chlorinated m-HfO2(-111) with 2.3 singly coordinated and 6.9 bridging Cl per nm², recoil ejection of O from the surface, 50° off-normal (outward) kick at a random open azimuth to the O with 3 O-Hf bonds to the surface, height 2.20 Å below the highest atom, 14.02 eV, one trajectory, 1.31 nm² cell, 0 K
functional: r2SCAN molecular dynamics
remark: may be off, as the trajectory didn't conserve energy well
maximum attractive force on the departing O atom: 5.74 eV/Å
O rise at F_max: 1.09 angstrom
zenith angle of the direction of travel as the ejected O clears the surface: 60 deg
in-plane Ek of the O recoil as it escapes the surface: 1.47 eV
slab kinetic energy as the O atom clears the surface: 1.62 eV
largest slab-atom displacement at the moment the ejected O comes clear: 0.90 angstrom